Relaxed structures from a DFT study of an O vacancy near the interface of Hf0.5Zr0.5O2/SiO2 on Si(001)

They can include metastable forms and reference structures, such as a clean host or a free molecule. Learned potentials proposed many of the starting structures, and made any amorphous part.

A periodic cell (H4Hf17O129Si122Zr16, charge +1, net moment 1 μB), relaxed in r2SCAN:
288
Lattice="10.8885 0 0 0 10.8885 0 1.0861 -0.355 38.0228" pbc="T T T"
O 3.023 8.266 0.01
O 8.324 8.128 0.205
Si 9.463 9.287 0.242
Si 3.781 3.643 0.311
Si 1.84 1.984 0.391
Si 2.008 7.044 0.382
Si 4.125 9.408 0.414
Si 7.218 6.972 0.478
Si 7.491 1.818 0.565
Si 9.212 3.58 0.605
Si 0.246 8.17 1.543
Si 2.881 0.145 1.582
Si 5.602 2.769 1.646
Si 8.485 0.038 1.712
Si 2.991 5.407 1.726
Si 5.647 8.196 1.738
Si 0.183 2.798 1.833
Si 8.324 5.39 1.795
Si 1.549 9.59 2.948
Si 4.29 1.38 3.028
Si 9.788 6.814 2.996
Si 7.044 9.579 3.042
Si 6.901 4.114 3.121
Si 1.541 4.189 3.132
Si 4.337 6.789 3.092
Si 9.823 1.319 3.15
Si 2.918 8.212 4.349
Si 5.649 0.023 4.411
Si 8.357 2.724 4.403
Si 2.93 2.754 4.41
Si 8.409 8.18 4.377
Si 0.269 -0.032 4.482
Si 0.197 5.526 4.479
Si 5.645 5.478 4.528
Si 1.604 1.383 5.799
Si 7.006 1.381 5.773
Si 4.261 4.1 5.811
Si 9.718 4.105 5.776
Si 7.056 6.846 5.8
Si 1.579 6.883 5.778
Si 4.287 9.541 5.76
Si 9.748 9.517 5.787
Si 8.376 0.014 7.121
Si 0.209 2.744 7.141
Si 5.653 2.744 7.144
Si 2.915 5.497 7.141
Si 5.663 8.198 7.148
Si 2.956 0.024 7.168
Si 8.386 5.462 7.176
Si 0.214 8.184 7.174
Si 4.324 1.391 8.521
Si 9.721 1.376 8.488
Si 1.563 4.134 8.491
Si 7.002 4.097 8.512
Si 4.3 6.823 8.504
Si 9.748 6.824 8.537
Si 1.576 9.546 8.513
Si 7.033 9.561 8.504
Si 2.961 2.8 9.844
Si 5.701 0.039 9.882
Si 11.063 -0.003 9.851
Si 8.353 2.722 9.875
Si 5.652 5.46 9.884
Si 11.102 5.461 9.898
Si 2.956 8.195 9.877
Si 8.373 8.192 9.891
Si 1.571 1.397 11.087
Si 9.691 4.102 11.21
Si 1.59 6.835 11.231
Si 6.996 6.831 11.237
Si 4.362 9.549 11.21
Si 7.031 1.372 11.303
Si 4.32 4.117 11.288
Si 9.71 9.552 11.281
Si 2.974 0.102 12.428
Si 11.071 2.673 12.461
Si 2.97 5.53 12.627
Si 8.345 5.475 12.605
Si 11.115 8.188 12.602
Si 8.335 -0.024 12.72
Si 5.684 2.744 12.683
Si 5.689 8.198 12.657
Si 1.538 4.061 13.734
Si 1.675 9.62 13.765
Si 9.793 1.338 13.948
Si 4.288 1.325 13.955
Si 9.741 6.83 13.954
Si 7.018 4.135 14.056
Si 4.257 6.937 14.065
Si 7.008 9.499 14.178
Si 2.633 2.537 15.098
Si 10.951 5.202 15.107
Si 0.566 0.197 15.2
Si 8.737 2.979 15.228
Si 5.851 5.784 15.348
Si 3.284 8.79 15.254
Si 5.105 10.421 15.274
Si 8.253 7.863 15.492
O 1.573 1.409 15.622
O 9.856 4.098 15.692
O 7.069 6.781 15.777
H 0.859 5.833 16.18
O 3.07 3.348 16.429
O 8.188 2.202 16.549
O 11.214 10.258 16.591
H 5.386 -0.033 16.672
O 5.1 5.445 16.747
O 2.495 8.661 16.709
O 8.924 8.124 16.966
Si 1.296 9.374 17.576
O 6.489 3.601 17.879
Si 7.861 2.752 18.045
Si 2.595 3.399 17.983
O 10.034 5.934 17.979
O 1.071 3.998 18.072
Si 5.315 4.681 18.153
Si 9.792 7.522 18.218
O 11.233 8.258 18.247
O 9.233 3.501 18.519
O 2.675 1.913 18.582
O 3.832 4.227 18.657
Si 10.511 4.525 18.656
O 1.989 10.277 18.717
O 7.425 1.556 19.009
O 5.944 5.608 19.316
Si 2.081 0.778 19.558
O 9.002 7.756 19.636
O 0.576 1.28 19.916
O 6.652 10.116 19.998
O 10.757 4.796 20.217
Si 7.527 0.582 20.286
O 9.126 0.287 20.432
Si 6.396 5.241 20.834
O 2.955 0.61 20.897
Si 10.384 1.049 21.075
O 7.85 4.596 21.08
Si 9.219 8.036 21.23
Hf 6.009 8.845 21.346
O 5.315 4.189 21.469
O 6.386 6.716 21.526
O 10.421 8.985 21.53
O 7.094 1.241 21.684
O 3.288 5.778 21.703
Zr 9.748 4.502 21.841
O 10.038 2.442 21.9
O 4.158 8.263 21.928
O 9.359 6.642 22.1
O 7.887 8.636 22.053
O 2.885 3.163 22.196
Si 3.922 4.386 22.235
O 1.564 7.692 22.188
O 11.013 0.301 22.37
Si 3.037 7.2 22.415
O 5.405 10.317 22.61
Hf 3.178 1.065 22.815
Zr 0.697 9.243 23.139
O 11.329 4.821 23.171
O 2.584 9.993 23.306
Zr 7.611 6.678 23.374
Hf 6.601 0.882 23.58
O 4.92 1.977 23.619
O 1.61 1.833 23.758
O 3.865 4.614 23.894
O 6.486 5.046 23.852
Hf 10.449 1.566 23.982
O 8.43 1.998 24.034
O 8.884 4.898 23.959
O 3.359 7.217 24.088
O 5.894 7.645 24.09
Hf 1.871 3.844 24.21
Zr 4.445 9.224 24.167
O 11.496 7.848 24.716
Zr 10.455 6.038 24.788
O 8.753 7.486 24.842
O 10.643 10.652 24.793
O 6.268 10.173 24.923
Hf 5.056 5.953 25.027
O 3.731 0.347 25.104
Zr 7.537 3.642 25.065
O 11.009 3.099 25.296
O 1.419 5.488 25.508
O 6.602 1.7 25.588
Zr 4.56 2.234 25.791
O 2.716 3.032 25.95
O 5.607 4.052 25.971
Hf 2.168 7.333 26.062
O 3.727 8.778 26.085
O 6.73 6.289 26.362
O 3.789 6.059 26.565
O 8.643 9.76 26.588
O 9.805 6.003 26.667
Zr 6.841 -0.241 26.811
Hf 8.321 7.598 26.846
Hf 10.546 10.455 26.838
O 1.475 0.801 26.92
O 1.282 9.133 26.927
O 8.015 3.759 26.972
Zr 3.04 10.486 26.966
O 9.949 1.484 27.109
Hf 0.937 2.739 27.199
O 4.732 0.887 27.405
O 6.533 8.8 27.626
Zr 6.511 4.936 27.946
O 1.897 6.876 28.101
O 9.972 7.929 28.113
O 7.304 1.139 28.248
O 10.408 3.931 28.268
O 2.256 3.765 28.392
Hf 8.894 2.516 28.459
O 4.915 3.648 28.482
Zr 3.364 5.479 28.553
O 8.038 6.182 28.613
Hf 9.97 5.869 28.828
O 5.222 6.406 28.923
O 2.789 9.706 28.95
O 10.623 10.343 28.934
Zr 0.838 8.522 29.053
Zr 5.623 1.88 29.268
O 0.921 1.873 29.437
O 7.305 3.472 29.477
Hf 5.787 8.335 29.461
O 5.419 10.467 29.72
O 3.74 1.498 29.969
O 11.085 6.938 30.209
Hf 2.365 2.96 30.28
O 9.263 1.884 30.357
O 2.916 5.099 30.453
O 7.393 8.204 30.459
Hf 3.615 10.359 30.596
Zr 10.899 0.495 30.667
O 9.557 4.682 30.808
O 4.428 8.471 30.979
O 0.934 9.369 30.977
O 5.855 2.506 31.331
Zr 7.93 3.251 31.487
O 1.982 0.87 31.702
O 1.058 3.688 31.729
Si 10.588 4.515 32.029
Si 7.722 8.419 32.023
O 3.512 3.372 32.158
O 7.09 4.965 32.153
Hf 11.176 7.869 32.216
O 2.408 7.223 32.347
O 9.185 7.867 32.297
O 9.896 0.111 32.388
O 7.472 9.97 32.391
Si 4.845 2.603 32.604
Zr 2.526 5.186 32.553
O 7.812 1.716 32.743
O 11.232 5.822 32.714
O 3.236 9.846 32.787
O 6.517 7.614 32.859
Si 8.418 0.252 33.015
O 4.283 1.128 33.016
Hf 4.078 7.965 33.033
Si 2.769 0.48 33.091
O 9.773 3.603 33.143
O 4.746 5.959 33.051
Si 6.393 5.961 33.181
O 5.475 3.337 33.929
O 11.221 8.726 34.013
O 1.94 0.763 34.423
O 2.436 5.228 34.524
O 8.279 0.061 34.642
O 7.204 5.842 34.596
Si 9.995 3.449 34.795
O 3.433 7.647 34.908
O 11.518 2.887 35.149
O 8.807 2.52 35.343
O 3.5 2.557 35.346
O 9.277 7.478 35.335
Si 5.121 2.784 35.431
O 9.659 4.921 35.363
Si 10.771 8.158 35.44
Si 1.978 1.981 35.504
Si 8.508 6.068 35.546
Si 2.458 6.492 35.53
Si 7.831 1.25 35.633
O 6.218 1.574 35.595
O 11.844 7.019 35.854
O 10.805 9.258 36.678
O 5.304 3.693 36.773
O 2.006 1.414 37.026
O 2.899 5.916 36.993
O 8.165 0.802 37.146
O 7.888 5.997 37.053
H 5.843 9.576 37.197
H 10.745 3.657 37.289

A periodic cell (H4Hf17O129Si122Zr16, charge -1, net moment 1 μB), relaxed in r2SCAN:
288
Lattice="10.8885 0 0 0 10.8885 0 1.0861 -0.355 38.0228" pbc="T T T"
O 8.419 8.171 0.189
Si 9.58 9.388 0.286
Si 0.706 0.81 0.383
Si 4.076 3.831 0.356
Si 2.024 7.061 0.406
Si 7.296 7.046 0.504
Si 4.113 9.418 0.452
Si 7.533 1.798 0.599
Si 9.223 3.553 0.633
Si 2.803 0.159 1.522
Si 0.274 8.183 1.573
Si 5.702 2.78 1.692
Si 3.025 5.425 1.722
Si 5.664 8.207 1.747
Si 8.486 0.011 1.756
Si 0.144 2.617 1.793
Si 8.357 5.399 1.789
Si 4.272 1.366 2.964
Si 1.553 4.076 3.018
Si 9.828 6.796 3.005
Si 1.588 9.583 2.985
Si 4.351 6.804 3.115
Si 7.032 9.577 3.08
Si 9.752 1.324 3.238
Si 6.965 4.131 3.168
Si 5.625 0.031 4.4
Si 2.943 2.728 4.371
Si 0.238 5.447 4.415
Si 2.928 8.203 4.382
Si 8.425 8.162 4.375
Si 0.264 -0.042 4.486
Si 8.342 2.723 4.488
Si 5.654 5.478 4.532
Si 1.615 1.372 5.793
Si 6.973 1.363 5.805
Si 4.261 4.08 5.797
Si 9.752 4.097 5.796
Si 1.581 6.829 5.76
Si 7.071 6.84 5.811
Si 4.293 9.544 5.781
Si 9.755 9.499 5.798
Si 8.376 -0.003 7.119
Si 0.231 2.728 7.146
Si 2.923 5.474 7.133
Si 5.676 8.195 7.149
Si 2.954 0.018 7.172
Si 5.633 2.732 7.155
Si 8.403 5.454 7.176
Si 0.219 8.146 7.157
Si 4.314 1.382 8.541
Si 9.728 1.361 8.486
Si 1.576 4.12 8.502
Si 7.007 4.083 8.508
Si 4.305 6.809 8.499
Si 9.754 6.812 8.548
Si 1.576 9.521 8.504
Si 7.041 9.551 8.517
Si 11.065 -0.025 9.839
Si 5.702 0.029 9.881
Si 8.357 2.707 9.863
Si 2.96 2.788 9.857
Si 5.657 5.447 9.874
Si 11.108 5.445 9.897
Si 2.96 8.179 9.866
Si 8.379 8.182 9.894
Si 1.567 1.379 11.091
Si 9.692 4.085 11.21
Si 1.594 6.823 11.234
Si 6.998 6.818 11.238
Si 4.36 9.538 11.21
Si 7.036 1.362 11.303
Si 4.327 4.108 11.291
Si 9.716 9.54 11.286
Si 2.974 0.086 12.421
Si 11.067 2.656 12.453
Si 2.973 5.517 12.624
Si 8.347 5.462 12.593
Si 5.687 8.186 12.646
Si 11.119 8.176 12.599
Si 8.338 -0.034 12.716
Si 5.688 2.732 12.678
Si 1.537 4.042 13.732
Si 1.676 9.61 13.773
Si 4.288 1.314 13.95
Si 9.791 1.329 13.956
Si 9.74 6.816 13.952
Si 7.021 4.125 14.055
Si 4.261 6.925 14.066
Si 7.007 9.486 14.173
Si 2.634 2.518 15.086
Si 10.946 5.185 15.094
Si 0.567 0.19 15.191
Si 8.736 2.975 15.217
Si 3.288 8.778 15.247
Si 5.856 5.775 15.332
Si 5.102 10.405 15.264
Si 8.245 7.851 15.475
O 1.578 1.395 15.644
O 9.855 4.088 15.717
O 7.066 6.769 15.803
H 0.851 5.814 16.174
O 3.071 3.329 16.43
O 8.183 2.204 16.554
O 11.21 10.259 16.6
H 5.379 -0.047 16.665
O 5.104 5.426 16.742
O 2.5 8.656 16.72
O 8.918 8.119 16.964
Si 1.295 9.369 17.564
O 6.485 3.591 17.924
Si 7.861 2.745 18.042
Si 2.595 3.388 17.972
O 10.029 5.931 17.998
O 1.07 3.987 18.087
Si 5.306 4.675 18.146
Si 9.789 7.523 18.204
O 11.231 8.255 18.255
O 9.229 3.492 18.543
O 2.672 1.91 18.599
O 3.825 4.22 18.661
Si 10.508 4.517 18.65
O 1.976 10.265 18.731
O 7.436 1.544 19.012
O 5.921 5.611 19.32
Si 2.069 0.769 19.555
O 9 7.759 19.636
O 11.452 1.275 19.922
O 6.641 10.114 20.01
O 10.751 4.785 20.221
Si 7.519 0.579 20.29
O 9.114 0.274 20.462
Si 6.376 5.238 20.83
O 2.935 0.605 20.906
Si 10.378 1.045 21.081
O 7.831 4.599 21.094
Si 9.207 8.032 21.226
Hf 5.995 8.839 21.346
O 5.297 4.188 21.475
O 6.364 6.712 21.53
O 10.4 8.985 21.553
O 7.076 1.241 21.688
O 3.27 5.779 21.708
Zr 9.738 4.5 21.832
O 10.027 2.436 21.911
O 4.14 8.263 21.931
O 9.349 6.638 22.101
O 7.871 8.625 22.052
O 2.866 3.162 22.201
Si 3.903 4.385 22.237
O 1.547 7.691 22.197
O 11.015 0.302 22.378
Si 3.021 7.201 22.419
O 5.395 10.31 22.615
Hf 3.159 1.064 22.817
O 11.313 4.817 23.177
Zr 0.681 9.244 23.151
O 2.572 9.989 23.316
Zr 7.598 6.671 23.369
Hf 6.584 0.88 23.582
O 4.904 1.974 23.62
O 1.596 1.833 23.769
O 3.847 4.614 23.896
O 6.469 5.044 23.851
Hf 10.435 1.567 23.987
O 8.415 1.994 24.037
O 8.868 4.897 23.965
O 3.345 7.217 24.092
O 5.88 7.644 24.09
Hf 1.855 3.842 24.218
Zr 4.432 9.224 24.172
O 11.481 7.848 24.725
Zr 10.438 6.038 24.791
O 8.736 7.486 24.84
O 10.621 10.649 24.794
O 6.254 10.173 24.929
Hf 5.041 5.952 25.027
O 3.718 0.346 25.109
Zr 7.52 3.641 25.065
O 10.993 3.097 25.301
O 1.403 5.488 25.513
O 6.586 1.7 25.589
Zr 4.545 2.23 25.799
O 2.703 3.03 25.956
O 5.593 4.051 25.964
Hf 2.156 7.33 26.073
O 3.712 8.778 26.091
O 6.713 6.289 26.357
O 3.777 6.055 26.567
O 8.623 9.762 26.591
O 9.787 6.006 26.666
Zr 6.818 -0.239 26.821
Hf 8.303 7.599 26.847
Hf 10.527 10.454 26.846
O 1.457 0.797 26.908
O 1.266 9.132 26.932
O 8 3.762 26.97
Zr 3.02 10.483 26.974
O 9.929 1.484 27.112
Hf 0.921 2.735 27.214
O 4.721 0.879 27.404
O 6.515 8.798 27.625
Zr 6.495 4.936 27.942
O 1.898 6.885 28.109
O 9.951 7.931 28.115
O 7.291 1.147 28.247
O 10.39 3.938 28.263
O 2.239 3.768 28.392
Hf 8.88 2.52 28.47
O 4.903 3.646 28.464
Zr 3.351 5.476 28.569
O 8.013 6.193 28.608
Hf 9.945 5.869 28.839
O 5.211 6.401 28.923
O 10.599 10.345 28.931
O 2.764 9.72 28.958
Zr 11.702 8.519 29.065
Zr 5.613 1.893 29.279
O 0.895 1.876 29.408
O 7.288 3.48 29.477
Hf 5.775 8.33 29.467
O 5.422 10.475 29.717
O 3.728 1.509 29.945
O 11.076 6.922 30.197
Hf 2.336 2.953 30.285
O 9.25 1.892 30.355
O 2.916 5.077 30.459
O 7.378 8.203 30.463
Hf 3.621 10.368 30.594
Zr 10.875 0.495 30.67
O 9.525 4.699 30.792
O 4.411 8.473 30.964
O 11.761 9.363 30.98
O 5.813 2.546 31.332
Zr 7.902 3.263 31.509
O 1.967 0.865 31.641
O 1.013 3.683 31.709
Si 10.549 4.517 32.022
Si 7.704 8.41 32.033
O 3.455 3.346 32.175
O 7.062 4.965 32.182
Hf 11.155 7.868 32.248
O 2.385 7.209 32.332
O 9.164 7.843 32.285
O 9.869 0.13 32.383
O 7.464 9.961 32.395
Si 4.806 2.597 32.616
Zr 2.491 5.172 32.58
O 7.764 1.703 32.71
O 11.209 5.813 32.712
O 3.187 9.837 32.751
O 6.491 7.614 32.858
Si 8.392 0.256 33.029
Si 2.738 0.48 33.049
O 4.266 1.093 32.95
Hf 4.042 7.958 33.044
O 9.71 3.615 33.118
O 4.721 5.96 33.055
Si 6.367 5.966 33.213
O 5.39 3.305 33.959
O 11.19 8.738 34.009
O 1.887 0.813 34.332
O 2.433 5.236 34.529
O 8.248 0.077 34.645
O 7.168 5.864 34.624
Si 9.951 3.462 34.793
O 3.393 7.655 34.893
O 11.484 2.921 35.078
O 8.755 2.53 35.309
O 9.618 4.939 35.337
O 9.248 7.5 35.295
Si 1.894 1.95 35.51
O 3.454 2.488 35.464
Si 5.074 2.759 35.489
Si 10.739 8.179 35.459
O 6.183 1.553 35.605
Si 8.486 6.098 35.572
Si 2.428 6.499 35.554
Si 7.801 1.254 35.666
O 11.802 7.007 35.805
O 5.376 3.758 36.732
O 10.807 9.279 36.657
O 1.701 1.256 36.916
O 2.868 5.939 37.004
O 7.91 6.053 37.08
O 8.166 0.817 37.159
H 5.869 9.586 37.249
H 10.732 3.6 37.293
O 4.148 7.891 37.994

A periodic cell (H4Hf17O129Si122Zr16, charge -1, net moment 1 μB), relaxed in r2SCAN:
288
Lattice="10.8885 0 0 0 10.8885 0 1.0861 -0.355 38.0228" pbc="T T T"
O 8.275 8.083 0.201
Si 4.877 4.639 0.282
Si 9.429 9.227 0.292
Si 2.017 6.991 0.424
Si 4.08 9.366 0.436
Si 0.965 1.117 0.489
Si 7.121 6.92 0.471
Si 7.464 1.789 0.626
Si 9.137 3.552 0.632
Si 2.828 0.087 1.592
Si 5.605 2.815 1.633
Si 0.228 8.111 1.557
Si 8.45 -0.01 1.738
Si 3.081 5.348 1.679
Si 8.261 5.378 1.789
Si 5.604 8.162 1.755
Si 0.054 2.716 1.868
Si 4.264 1.392 2.969
Si 1.558 4.12 3.028
Si 9.756 6.763 3.001
Si 1.514 9.535 2.985
Si 4.279 6.778 3.124
Si 6.99 9.547 3.06
Si 9.714 1.286 3.236
Si 6.903 4.074 3.165
Si 5.589 0.009 4.386
Si 2.899 2.717 4.375
Si 0.192 5.44 4.417
Si 8.375 8.142 4.374
Si 2.882 8.182 4.393
Si 8.302 2.699 4.486
Si 5.613 5.457 4.523
Si 0.226 10.825 4.491
Si 6.933 1.339 5.801
Si 1.581 1.354 5.793
Si 4.224 4.067 5.799
Si 9.713 4.078 5.793
Si 1.532 6.815 5.769
Si 7.027 6.814 5.81
Si 4.259 9.526 5.777
Si 9.708 9.477 5.796
Si 8.334 -0.022 7.12
Si 11.082 2.711 7.144
Si 2.883 5.457 7.135
Si 5.638 8.172 7.147
Si 2.924 0.001 7.17
Si 5.598 2.715 7.152
Si 8.366 5.436 7.175
Si 11.065 8.133 7.162
Si 9.691 1.343 8.483
Si 4.282 1.366 8.541
Si 1.54 4.101 8.503
Si 6.972 4.066 8.507
Si 4.268 6.791 8.499
Si 1.542 9.506 8.503
Si 7.003 9.529 8.516
Si 9.716 6.793 8.55
Si 11.032 -0.039 9.838
Si 5.67 0.013 9.881
Si 8.324 2.692 9.862
Si 2.928 2.772 9.857
Si 5.623 5.43 9.872
Si 11.074 5.43 9.898
Si 2.927 8.164 9.865
Si 8.343 8.164 9.895
Si 1.535 1.363 11.09
Si 9.661 4.069 11.211
Si 1.563 6.809 11.233
Si 6.963 6.8 11.238
Si 4.328 9.522 11.21
Si 7.006 1.347 11.302
Si 4.296 4.092 11.291
Si 9.684 9.525 11.284
Si 2.943 0.071 12.42
Si 11.039 2.642 12.453
Si 8.316 5.447 12.593
Si 2.945 5.505 12.624
Si 5.658 8.171 12.646
Si 11.091 8.165 12.598
Si 8.312 -0.047 12.716
Si 5.66 2.719 12.677
Si 1.512 4.029 13.73
Si 1.648 9.598 13.777
Si 4.261 1.299 13.947
Si 9.713 6.803 13.948
Si 9.766 1.315 13.957
Si 6.994 4.11 14.057
Si 4.234 6.91 14.068
Si 6.983 9.472 14.172
Si 2.614 2.509 15.084
Si 10.922 5.175 15.089
Si 0.545 0.182 15.196
Si 8.714 2.964 15.216
Si 3.265 8.766 15.246
Si 5.835 5.764 15.333
Si 5.077 10.391 15.261
Si 8.225 7.84 15.475
O 1.555 1.39 15.646
O 9.831 4.08 15.714
O 7.047 6.758 15.802
H 0.827 5.808 16.167
O 3.063 3.321 16.425
O 8.171 2.195 16.559
O 11.194 10.256 16.609
H 5.349 -0.063 16.663
O 5.088 5.422 16.747
O 2.486 8.653 16.724
O 8.904 8.106 16.963
Si 1.282 9.366 17.57
O 6.488 3.599 17.926
Si 7.859 2.745 18.044
Si 2.592 3.381 17.969
O 10.021 5.924 18.001
O 1.069 3.982 18.084
Si 5.303 4.674 18.151
Si 9.778 7.517 18.204
O 11.219 8.249 18.256
O 9.232 3.484 18.544
O 2.671 1.9 18.592
Si 10.508 4.512 18.65
O 3.823 4.209 18.663
O 1.965 10.259 18.738
O 7.429 1.549 19.018
O 5.916 5.613 19.323
Si 2.07 0.766 19.556
O 8.995 7.758 19.638
O 0.57 1.282 19.931
O 6.649 10.116 20.013
O 10.758 4.782 20.22
Si 7.525 0.583 20.293
O 9.121 0.282 20.459
Si 6.388 5.243 20.83
O 2.942 0.607 20.906
Si 10.382 1.051 21.086
O 7.844 4.605 21.088
Si 9.218 8.035 21.225
Hf 6.008 8.842 21.35
O 5.313 4.191 21.48
O 6.38 6.717 21.53
O 10.416 8.986 21.545
O 7.088 1.245 21.691
O 3.286 5.783 21.71
Zr 9.748 4.504 21.833
O 10.035 2.442 21.916
O 4.153 8.269 21.931
O 9.362 6.642 22.102
O 7.886 8.631 22.057
O 2.882 3.168 22.205
Si 3.919 4.39 22.24
O 1.561 7.694 22.199
O 11.012 0.303 22.384
Si 3.035 7.206 22.421
O 5.404 10.318 22.617
Hf 3.174 1.068 22.815
Zr 0.693 9.248 23.149
O 11.328 4.822 23.176
O 2.582 9.995 23.316
Zr 7.614 6.679 23.372
Hf 6.599 0.886 23.585
O 4.919 1.982 23.621
O 1.61 1.836 23.765
O 3.864 4.621 23.899
O 6.485 5.051 23.852
Hf 10.449 1.57 23.994
O 8.43 1.998 24.041
O 8.883 4.904 23.968
O 3.361 7.224 24.093
O 5.895 7.651 24.09
Hf 1.869 3.847 24.216
Zr 4.445 9.23 24.174
O 11.496 7.855 24.725
Zr 10.455 6.044 24.791
O 8.754 7.493 24.842
O 10.642 10.654 24.802
O 6.271 10.178 24.93
Hf 5.059 5.96 25.029
O 3.735 0.351 25.107
Zr 7.535 3.648 25.066
O 11.013 3.104 25.304
O 1.421 5.495 25.51
O 6.601 1.707 25.591
Zr 4.562 2.238 25.797
O 2.719 3.038 25.955
O 5.609 4.058 25.97
Hf 2.171 7.339 26.072
O 3.729 8.784 26.091
O 6.735 6.296 26.36
O 3.793 6.067 26.565
O 8.642 9.77 26.595
O 9.811 6.018 26.669
Zr 6.836 -0.23 26.821
Hf 8.326 7.607 26.85
O 1.479 0.806 26.918
O 1.287 9.141 26.933
Hf 10.546 10.459 26.853
O 8.022 3.772 26.966
Zr 3.041 10.492 26.975
O 9.953 1.491 27.112
Hf 0.946 2.745 27.216
O 4.739 0.891 27.404
O 6.528 8.81 27.623
Zr 6.519 4.947 27.95
O 1.912 6.891 28.107
O 9.978 7.945 28.114
O 7.312 1.155 28.248
O 10.414 3.947 28.265
O 2.265 3.779 28.393
Hf 8.902 2.529 28.462
O 4.926 3.663 28.479
Zr 3.377 5.489 28.564
O 8.044 6.201 28.612
Hf 9.978 5.884 28.842
O 5.237 6.419 28.921
O 10.627 10.358 28.942
O 2.793 9.726 28.956
Zr 0.843 8.534 29.068
Zr 5.636 1.9 29.286
O 0.929 1.889 29.425
O 7.316 3.489 29.469
Hf 5.796 8.351 29.469
O 5.437 10.49 29.72
O 3.75 1.517 29.952
O 11.102 6.949 30.204
Hf 2.373 2.973 30.29
O 9.276 1.904 30.351
O 7.416 8.246 30.445
O 2.939 5.103 30.452
Hf 3.633 10.379 30.601
Zr 10.908 0.513 30.679
O 9.57 4.711 30.799
O 4.432 8.491 30.967
O 0.929 9.388 30.984
O 5.853 2.546 31.332
Zr 7.94 3.28 31.495
O 2 0.888 31.675
O 1.06 3.709 31.719
Si 10.593 4.538 32.032
Si 7.741 8.454 32.015
O 7.071 4.999 32.081
O 3.506 3.374 32.166
O 2.42 7.242 32.348
O 9.206 7.9 32.273
Hf 11.198 7.901 32.256
O 9.901 0.158 32.393
O 7.492 10.001 32.386
Si 4.854 2.626 32.627
Zr 2.538 5.2 32.57
O 7.806 1.742 32.723
O 11.243 5.844 32.711
O 6.524 7.646 32.826
O 3.237 9.865 32.773
Si 8.421 0.289 33.034
O 4.312 1.128 32.976
O 4.759 5.986 33.022
Si 2.791 0.509 33.075
O 9.768 3.626 33.13
Si 6.408 5.988 33.141
Hf 4.084 7.983 33.055
O 5.441 3.355 33.954
O 11.256 8.798 34.015
O 1.972 0.843 34.383
O 2.476 5.242 34.517
O 7.268 5.858 34.508
O 8.266 0.104 34.647
Si 10.017 3.475 34.803
O 3.458 7.645 34.906
O 11.552 2.94 35.114
O 9.315 7.521 35.219
O 8.829 2.539 35.331
O 9.696 4.961 35.327
Si 10.792 8.199 35.443
Si 1.987 2.007 35.532
O 3.526 2.568 35.499
Si 5.152 2.863 35.519
Si 8.551 6.121 35.488
O 6.233 1.626 35.621
Si 2.476 6.494 35.555
Si 7.838 1.285 35.675
O 11.857 7.032 35.784
O 5.467 3.878 36.711
O 10.796 9.232 36.712
O 7.903 6.1 36.947
O 1.828 1.3 36.958
O 2.869 5.9 37.002
O 8.184 0.811 37.16
H 5.81 9.562 37.233
H 10.708 3.576 37.308
O 4.075 7.879 37.997
